{"formula": "pristine surface of amorphous InGaZnO4", "case": "surface O atom (bonded to 2 Ga, and to B of the adsorbate; 0.4 Å below the adsorbate-free surface's top heavy atom) beside intact adsorbed BCl3, coverage 0.86 per nm²", "xc": "r2SCAN+rVV10", "remark": "one small patch, and a learned potential made the glass; partly dissociated, with a bond stretched by over 18%; at best metastable, as a reacted form is lower", "length of the shortest oxygen–gallium bond [Å]": 1.88, "largest bonded O–Ga distance [Å]": 2.04, "interatomic distance of the O-B bond (substrate to adsorbate) [Å]": 1.41}